{"compound": "CaMgGe", "space_group": "F-43m", "method": "r2SCAN", "remark": "doubtful: it includes the strain energy of another functional's geometry", "Mg2Ge–Ca2Ge mixing energy (Fm-3m endmembers as reference) [meV per atom]": -41.72}